DFT results

Task: estimate the r²SCAN+U result for Sr2FeVO6 (P4/mmm).
Answer: field gradient Vzz (V) -8.51 ×10²¹ V/m², field gradient's asymmetry (V) 0.00, quadrupole coupling size (V) 10.7 MHz and highest NQR line (V) 2.29 MHz

Task: estimate the r2SCAN result for BaZn(SeO3)2 (P21/c).
Answer: field gradient Vzz (Ba) 6.97 ×10²¹ V/m², field gradient's asymmetry (Ba) 0.91, quadrupole coupling size (Ba) 39.7 MHz, highest NQR line (Ba) 22.4 MHz, field gradient Vzz (Zn) 5.07 ×10²¹ V/m² and field gradient's asymmetry (Zn) 0.35

Q: What does r2SCAN give for Ni2ZnAs (P21/c)?
A: The field gradient Vzz (Zn) is 4.23 ×10²¹ V/m², the field gradient's asymmetry (Zn) is 0.28, the quadrupole coupling size (Zn) is 12.5 MHz, the highest NQR line (Zn) is 3.69 MHz, the field gradient Vzz (As) is 8.56 ×10²¹ V/m² and the field gradient's asymmetry (As) is 0.85.

Q: What does r2SCAN give for MgHf2Pd3 (P4/mmm)?
A: The field gradient Vzz (Mg) is -0.24 ×10²¹ V/m², the field gradient's asymmetry (Mg) is 0.00, the quadrupole coupling size (Mg) is 1.18 MHz, the highest NQR line (Mg) is 0.353 MHz, the field gradient Vzz (Hf) is 0.29 ×10²¹ V/m² and the field gradient's asymmetry (Hf) is 0.00.

Q: What does r²SCAN+rVV10 give for C8H17NSSi (P-1)?
A: The field gradient Vzz (S) is -19.0 ×10²¹ V/m², the field gradient's asymmetry (S) is 0.92, the quadrupole coupling size (S) is 31.9 MHz and the highest NQR line (S) is 18.1 MHz.

Task: estimate the r2SCAN result for Sc2AgAl3 (P-6m2).
Answer: field gradient Vzz (Sc) -2.73 ×10²¹ V/m², field gradient's asymmetry (Sc) 0.00, quadrupole coupling size (Sc) 14.5 MHz, highest NQR line (Sc) 3.11 MHz, field gradient Vzz (Ag) 8.35 ×10²¹ V/m² and field gradient's asymmetry (Ag) 0.00

Task: estimate the r2SCAN result for HfMn10Si2 (Cmcm).
Answer: field gradient Vzz (Hf) -4.51 ×10²¹ V/m², field gradient's asymmetry (Hf) 0.67, quadrupole coupling size (Hf) 367 MHz, highest NQR line (Hf) 75.0 MHz, field gradient Vzz (Si) -3.43 ×10²¹ V/m² and field gradient's asymmetry (Si) 0.83

Q: What does r2SCAN give for K2C2O4·H2O (C2/c)?
A: The field gradient Vzz (K) is -1.04 ×10²¹ V/m², the field gradient's asymmetry (K) is 0.92, the quadrupole coupling size (K) is 1.52 MHz, the highest NQR line (K) is 0.862 MHz, the field gradient Vzz (H) is 3.23 ×10²¹ V/m² and the field gradient's asymmetry (H) is 0.12.

Q: What does r²SCAN+rVV10 give for AgTeSe3 (C2/m)?
A: The field gradient Vzz (Ag) is 12.5 ×10²¹ V/m², the field gradient's asymmetry (Ag) is 0.81, the field gradient Vzz (Te) is -58.0 ×10²¹ V/m² and the field gradient's asymmetry (Te) is 0.05.

Q: What does r²SCAN+rVV10 give for AgBO2 (silver metaborate) (C2/c)?
A: The field gradient Vzz (Ag) is -13.2 ×10²¹ V/m², the field gradient's asymmetry (Ag) is 0.80, the field gradient Vzz (B) is -0.097 ×10²¹ V/m², the field gradient's asymmetry (B) is 0.13, the quadrupole coupling size (B) is 0.095 MHz and the highest NQR line (B) is 0.048 MHz.

Task: estimate the r2SCAN result for SrLaMgRuO6 (Pc).
Answer: field gradient Vzz (Sr) -4.05 ×10²¹ V/m², field gradient's asymmetry (Sr) 0.53, quadrupole coupling size (Sr) 29.9 MHz, highest NQR line (Sr) 4.87 MHz, field gradient Vzz (La) -9.59 ×10²¹ V/m² and field gradient's asymmetry (La) 0.46

Task: estimate the r2SCAN result for LaNi3Zn2 (P6/mmm).
Answer: field gradient Vzz (La) 9.85 ×10²¹ V/m², field gradient's asymmetry (La) 0.00, quadrupole coupling size (La) 49.1 MHz, highest NQR line (La) 10.5 MHz, field gradient Vzz (Ni) -2.68 ×10²¹ V/m² and field gradient's asymmetry (Ni) 0.55

Task: estimate the r2SCAN result for Hf3Pt12Sn (P4/mmm).
Answer: field gradient Vzz (Sn) 2.75 ×10²¹ V/m² and field gradient's asymmetry (Sn) 0.00

Task: estimate the r2SCAN result for Fe6AlSi5 (Immm).
Answer: field gradient Vzz (Al) 0.09 ×10²¹ V/m², field gradient's asymmetry (Al) 0.37, quadrupole coupling size (Al) 0.336 MHz and highest NQR line (Al) 0.098 MHz

Task: estimate the r2SCAN result for ordered Pd2Sb0.5As0.5 (Cmc21).
Answer: field gradient Vzz (Sb) -7.64 ×10²¹ V/m², field gradient's asymmetry (Sb) 0.91, quadrupole coupling size (Sb) 100 MHz, highest NQR line (Sb) 26.9 MHz, field gradient Vzz (As) 7.26 ×10²¹ V/m² and field gradient's asymmetry (As) 0.56

Task: estimate the r2SCAN result for La3Mg4Al2 (C2/m).
Answer: field gradient Vzz (Al) -1.37 ×10²¹ V/m², field gradient's asymmetry (Al) 0.65, quadrupole coupling size (Al) 4.86 MHz and highest NQR line (Al) 1.36 MHz

Task: estimate the r2SCAN result for Cu2FeAl (P4/mmm).
Answer: field gradient Vzz (Al) 1.57 ×10²¹ V/m², field gradient's asymmetry (Al) 0.00, quadrupole coupling size (Al) 5.57 MHz and highest NQR line (Al) 1.67 MHz

Task: estimate the r2SCAN result for Zr3NbC4 (R-3m).
Answer: field gradient Vzz (Nb) -2.97 ×10²¹ V/m², field gradient's asymmetry (Nb) 0.00, quadrupole coupling size (Nb) 23.0 MHz and highest NQR line (Nb) 3.83 MHz

Q: What does r2SCAN give for Ba2In7Si (P-4m2)?
A: The field gradient Vzz (Ba) is 1.72 ×10²¹ V/m², the field gradient's asymmetry (Ba) is 0.46, the quadrupole coupling size (Ba) is 9.80 MHz, the highest NQR line (Ba) is 5.08 MHz, the field gradient Vzz (Si) is -3.89 ×10²¹ V/m² and the field gradient's asymmetry (Si) is 0.00.

Task: estimate the r2SCAN result for Li2SnP2O7 (P-1).
Answer: field gradient Vzz (Sn) -13.1 ×10²¹ V/m² and field gradient's asymmetry (Sn) 0.43

Q: What does r²SCAN+rVV10 give for NaTl3Be2Cl8 (P-3m1)?
A: The field gradient Vzz (Na) is -0.22 ×10²¹ V/m², the field gradient's asymmetry (Na) is 0.00, the quadrupole coupling size (Na) is 0.559 MHz, the highest NQR line (Na) is 0.279 MHz, the field gradient Vzz (Be) is -0.185 ×10²¹ V/m² and the field gradient's asymmetry (Be) is 0.00.

Q: What does r2SCAN give for Hf3NbZn8 (P3m1)?
A: The field gradient Vzz (Nb) is 3.18 ×10²¹ V/m², the field gradient's asymmetry (Nb) is 0.00, the quadrupole coupling size (Nb) is 24.6 MHz and the highest NQR line (Nb) is 4.10 MHz.

Q: What does r2SCAN give for Y2CuGe (Amm2)?
A: The field gradient Vzz (Cu) is 2.88 ×10²¹ V/m², the field gradient's asymmetry (Cu) is 0.53, the quadrupole coupling size (Cu) is 15.3 MHz, the highest NQR line (Cu) is 8.00 MHz, the field gradient Vzz (Ge) is -4.02 ×10²¹ V/m² and the field gradient's asymmetry (Ge) is 0.16.

Task: estimate the r²SCAN+rVV10 result for TaOI2Br (C2/m).
Answer: field gradient Vzz (Ta) -72.1 ×10²¹ V/m², field gradient's asymmetry (Ta) 0.16, quadrupole coupling size (Ta) 5527 MHz, highest NQR line (Ta) 1181 MHz, field gradient Vzz (O) 0.63 ×10²¹ V/m² and field gradient's asymmetry (O) 0.56